First-principles data

| Crystal | Space group | Case | Method | Remark | Result | experiment |
|---|---|---|---|---|---|---|
| LaCoH6 | R-3m, no. 166 | under biaxial strain of -0.5% in the (0001) plane | DFT-PBEsol | - | lowest Γ-point phonon frequency excluding acoustic modes (imaginary reported as negative) 106.3 cm^-1; mean clamped-ion dielectric constant 8.529; n_∞ (orientational average) 2.920; double refraction (n_e − n_o) 0.053 | - |
| CoNi2 | I4/mmm | - | DFT (LDA) | - | average DOS within approximately ±0.2 eV of the Fermi level 1.018 states/eV per atom; avg. Fermi velocity v_F 3.350 10⁵ m/s; near-E_F spin polarization -69.46 %; highest spin moment of any atom 1.774 μB | - |
| ScAlN2 | P3m1, no. 156 | - | HSE06+BSE | - | BSE refractive index at 589 nm 2.497 | - |
| Sr3CoO6 | C2/m, no. 12 | using the Ba3CoO6 cell parameters | DFT-PBEsol | - | near-E_F spin polarization -97.25 %; highest spin moment of any atom 1.503 μB | - |
| ScAuAg | I4mm, no. 107 | +1% axial strain in the [110] direction | r²SCAN+SOC | - | average volume per atom 18.4 A^3/atom | - |
| Sc6Al2BO | Fm-3m | - | DFT-PBEsol | - | lowest Γ-point phonon frequency excluding acoustic modes (imaginary reported as negative) 101.8 cm^-1; electron-phonon interaction constant lambda 0.122; average distance an electron travels between collisions at 300 K 12.16 nm | - |
| VTi2Se6 | R-3, no. 148 | using the SnTi2Se6 cell parameters | optB88-vdW+SOC | - | calculated electronic band gap 0.00 eV | - |
| SrPtO3 | P6_322, no. 182 | - | r²SCAN+D3(BJ) | doubtful | m_e* 1.59 m_e | - |
| La4Pt4SbP3 | Imm2, no. 44 | - | DFT-HSE06 | - | average DOS within approximately ±0.4 eV of the Fermi level 0.294 states/eV per atom | - |
| Heusler ZrRu2Sn | - | - | optPBE-vdW | - | lowest Γ-point phonon frequency excluding acoustic modes (imaginary reported as negative) 177.2 cm^-1 | - |
| Sr2SiO4 | I4/mmm | - | DFT (LDA) | doubtful: it includes the strain energy of another functional's geometry | formation energy -3.35 eV/atom | Sr2SiO4 (phase not stated): formation enthalpy -2304.5 kJ/mol (298 K) |
| gallium tantalate (GaTaO4) | F-43m, no. 216 | - | HSE06+BSE | - | E_b (lowest direct exciton) 1.945 eV; lowest bright exciton energy 4.702 eV; BSE refractive index at 589 nm 1.613 | - |
| Ru3Ni | P-6m2 | - | DFT-r2SCAN | - | formation energy 0.09 eV/atom | - |
| Zr8LiPdAg2 | I4/mmm | +3% shear strain between [100] and [001] | DFT-r2SCAN | - | average DOS within approximately ±0.4 eV of the Fermi level 0.674 states/eV per atom; E_strain 3.399 meV per atom; σ_shear 1.770 GPa | - |
| vanadium ditelluride (VTe2) | P-3m1, no. 164 | - | LDA (VWN) | - | net magnetic moment μ 0.35 μB per atom | - |
| Rb2AgAsF6 | Fm-3m | - | DFT-r2SCAN | - | average volume per atom 17.4 A^3/atom | - |
| TiV2Ga3 | Cmmm, no. 65 | -2.4% axial strain in the [010] direction | DFT-r2SCAN | - | lattice parameter along the a axis 3.844 Å; b-axis lattice constant 11.03 Å; length of lattice vector c 4.014 Å; density 7.005 g/cc; average nearest-neighbor distance ⟨d_NN⟩ 2.630 Å; shortest Ga–neighbor distance in the first coordination shell 2.638 Å | - |
| Al2PAsO8 | Cmmm, no. 65 | - | TASK | - | hole effective mass (harmonic mean over directions) 1.334 m_e | - |
| In4PBiSb2 | Amm2 | - | DFT-PBEsol | - | average volume per atom 32.9 A^3/atom | - |
| MgLuAlO4 | Imma, no. 74 | - | DFT-PBEsol | - | Voigt–Reuss–Hill shear modulus 76.86 GPa; Young's modulus (Voigt–Reuss–Hill average) 196.9 GPa; Poisson's ratio (Hill) 0.281; v_L (polycrystal) 6.496 km s⁻¹; shear sound speed (polycrystalline) 3.583 km s⁻¹ | - |
| In2Ga2AlAs5 | I-4m2, no. 119 | under biaxial strain of -0.8% in the (001) plane | DFT-HSE06 | - | calculated electronic band gap 1.10 eV | - |
| BeZn3O4 | I-42m, no. 121 | at p = 7.5 GPa | DD-PBE0 | - | calculated electronic band gap 4.32 eV | - |
| Zr2Ta2AgAu | P4mm, no. 99 | - | DFT-HSE06 | - | calculated electronic band gap 0.00 eV | - |
| eta-AuSn4 | Ccce, no. 68 | - | optB88-vdW | - | average DOS within approximately ±0.2 eV of the Fermi level 0.494 states/eV per atom | - |
| CdHg2Se3 | Cmc21 | - | MACE-MPA-0+D3(BJ) (machine-learned potential) | - | K_0 44 GPa | - |
| La3ZnCdSn2 | Imm2, no. 44 | - | DFT-r2SCAN | - | mean separation ⟨d⟩ between cadmium and its 3 closest neighbors 2.747 Å | - |
| Ag2AsS3 | Imm2 | - | TM | doubtful: it relaxed to a cell whose proportions differ from the given one's by over 8% | formation energy -0.03 eV/atom | - |
| Cd2Zn3Te5 | I-4m2, no. 119 | - | DFT-PBEsol | - | hole effective mass (harmonic mean over directions) 0.166 m_e; Voigt–Reuss–Hill shear modulus 19.12 GPa; Young's modulus (Voigt–Reuss–Hill average) 50.42 GPa; C11 76.36 GPa; C12 23.88 GPa | - |
| Pb2Hg2ZnS5 | I-4m2, no. 119 | - | DFT-r2SCAN | doubtful | hole effective mass (harmonic mean over directions) 0.859 m_e | - |
| LaY4Ag | P4/mmm, no. 123 | - | SevenNet-0 (machine-learned potential) | - | K_0 43 GPa | - |
| Y2Cu3Zn | Cm, no. 8 | - | MACE-MPA-0 (machine-learned potential) | - | formation energy -0.30 eV/atom | - |
| Al4SbAsBi2 | I-4, no. 82 | - | DFT-HSE06 | - | formation energy -0.22 eV/atom | - |